compound	space group	case	theory	remark	result
monoclinic HfO₂	-	scandium on the hafnium site (ScHf), spin magnetic moments of 2 and 1 μB in charge states +1 and 0, respectively	DD-r2SCAN	the same atoms are lower as another defect	mass-weighted displacement ΔQ between the charge states (+1/0) 3.12 amu^½ Å; largest displacement of an atom between the charge states (+1/0) 0.19 Å
β-Si₃N₄	#176	iron interstitial (Feᵢ), spin state with total moment 3 μB for defect charge -1 and 2 μB for defect charge -2, metastable form of the defect at charge -2	HSE06	-	mass-weighted displacement ΔQ between the charge states (-1/-2) 2.58 amu^½ Å; largest displacement of an atom between the charge states (-1/-2) 0.42 Å
alpha-quartz SiO₂	-	iridium on the silicon site (IrSi), spin magnetic moments of 1 and 0 μB in charge states +2 and +1, respectively	DD-r2SCAN	-	mass-weighted displacement ΔQ between the charge states (+2/+1) 3.97 amu^½ Å; largest displacement of an atom between the charge states (+2/+1) 0.34 Å
m-ZrO₂	-	tellurium on the oxygen site (TeO), O site with Zr coordination number 4 and average bond distance 2.21 Å, supercell moment 1 μB for charge +5, 0 μB for charge +4, metastable atomic arrangement for charge +4	r2SCAN	it has rearranged away from the named sites; one charge is never the lowest (negative U); an unsure charge correction	mass-weighted displacement ΔQ between the charge states (+5/+4) 2.59 amu^½ Å; largest displacement of an atom between the charge states (+5/+4) 0.27 Å
4H-SiC	#186	silicon interstitial (Siᵢ), spin magnetic moments of 1 and 0 μB in charge states -1 and -2, respectively	HSE06	one charge is never the lowest (negative U)	mass-weighted displacement ΔQ between the charge states (-1/-2) 1.42 amu^½ Å; largest displacement of an atom between the charge states (-1/-2) 0.18 Å
GaN	-	arsenic on the nitrogen site adjacent to a gallium vacancy defect (AsN–VGa), spin magnetic moments of 1 and 0 μB in charge states -2 and -3, respectively	HSE06	-	mass-weighted displacement ΔQ between the charge states (-2/-3) 1.80 amu^½ Å; largest displacement of an atom between the charge states (-2/-3) 0.18 Å
Si	-	substitutional selenium atom (SeSi), spin magnetic moments of 0 and 1 μB in charge states +2 and +1, respectively	r2SCAN	-	mass-weighted displacement ΔQ between the charge states (+2/+1) 0.40 amu^½ Å; largest displacement of an atom between the charge states (+2/+1) 0.02 Å